Simulation summary

Formula  Space group  Functional  Remark  E_form [eV/atom]
TiGe3O8  Cmmm  PBE  doubtful: it includes the strain energy of another functional's geometry  -1.9
B2 CoFe  -  PBEsol  -  0.0